DFT results

## the reaction HCOOH* → COOH* + H* on Mo(110) precovered with 2.9 (CH3)3CN per nm², 1.75 nm² cell
harmonic transition-state theory on optB88-vdW//rev-vdW-DF2 results
remark: the same calculation in rev-vdW-DF2 missed its lab check on clean surfaces' barriers
log10 of the forward rate constant in s⁻¹ (200 °C): 12.0
log10 of the forward rate constant in s⁻¹ (300 °C): 12.3
log10 of the forward rate constant in s⁻¹ (400 °C): 12.4
log10 of the backward rate constant in s⁻¹ (300 °C, per site at unit coverages): 4.9

## TiO₂(110) (rutile, clean surface), C atom (in CH3O; bonded to 3 H and O) of the adsorbed product of the step MeOH → OMe* + H* (MeOH dissociates at a bond to H), 0.87 nm⁻² coverage
r²SCAN+rVV10 results
remark: the product may have lower forms
shortest bond length C-H: 1.09 Å
longest bond length C-H: 1.10 Å
bond length C-O: 1.41 Å
height above the adsorbate-free surface's top heavy atom: 1.7 Å

## tantalum diffusion in the Ru lattice
RPBE results
remark: the same calculation in r2SCAN missed its lab check
activation energy including any defect formation: 4.75 eV

## tetragonal SrTiO3 (space group I4/mcm), Ag on Ti's site, charge 0, spin 1/2, about C1 symmetry, nucleus: Sr with 12 O at 2.57 to 2.95 Å, 3.39 Å from the atom with the most spin, mean of 2 alike
r²SCAN on HSE06 geometries results
remark: this charge is never the stable one; some of the distortion may be the host's own
quadrupole coupling eQVzz/h of ⁸⁷Sr: 11.1 MHz
net spin on the atom (in its Voronoi cell): -0.001 electrons